Formula	Symmetry	Case	Theory	Remark	Heat of solution of bulk cadmium at the Hf-rich limit [eV]	Heat of solution of bulk cadmium at the C-rich limit [eV]
hafnium carbide	No. 225	cadmium-for-hafnium substitution, rich limits set by the pure elements or spontaneous vacancies, ignoring other compounds	PBEsol on r2SCAN geometries	not checked against measurements	6.51	5.30